DFT results

With r²SCAN+rVV10, we obtain for KNdO2 [P63/mmc] a theoretical density of 5.10 g/cm^3 and an E_hull (compound itself excluded from the hull) of 7 meV/atom. As measured, KNdO2 (α-NaFeO2 type, R-3m) has a density of 5.15 g/cm³ (powder, directly measured, not X-ray density).
With r²SCAN+rVV10, we obtain for Al1 As1 Mg1 Se1 [Pmn21, no. 31] a theoretical density of 3.50 g/cm^3, an E_hull (compound itself excluded from the hull) of 61 meV/atom and a cohesive energy per atom of 3.81 eV/atom.
With r²SCAN+U, we obtain for Cs4Cu2HgO4 [C2/m] a theoretical density of 5.37 g/cm^3 and an E_hull (compound itself excluded from the hull) of 38 meV/atom.
With r²SCAN+rVV10, we obtain for As16 Cd7 In6 Si4 [I-43m, no. 217] a theoretical density of 5.51 g/cm^3, an E_hull (compound itself excluded from the hull) of 99 meV/atom, a cohesive energy per atom of 2.98 eV/atom and an electronic DOS g(E_F) of 0.10 per eV per atom.
With r2SCAN, we obtain for BiB3O6 [P21] a theoretical density of 6.31 g/cm^3, an E_hull (compound itself excluded from the hull) of 16 meV/atom and a cohesive energy per atom of 6.08 eV/atom. In experiments on BiB3O6 (α, C2), the density is 5.033 g/cm³ (single crystal).
With r2SCAN, we obtain for Co4 Fe1 Ir1 [P4/mmm, no. 123] a theoretical density of 11.32 g/cm^3, an E_hull (compound itself excluded from the hull) of 23 meV/atom, a cohesive energy per atom of 5.17 eV/atom and an electronic DOS g(E_F) of 0.66 per eV per atom.
With r2SCAN, we obtain for Co1 Os1 Re3 [Pmma, no. 51] a theoretical density of 19.51 g/cm^3, a cohesive energy per atom of 7.10 eV/atom and an electronic DOS g(E_F) of 0.56 per eV per atom.
Calculations on Y4HgMo3O16 [P2/c] with r2SCAN yield a theoretical density of 5.88 g/cm^3, an E_hull (compound itself excluded from the hull) of 19 meV/atom and a cohesive energy per atom of 6.09 eV/atom.